First-principles data

crystal, symmetry, functional, directionally averaged hole effective mass (harmonic mean) [m_e]
C22H32S4, P-1, PBEsol+D3, 2.116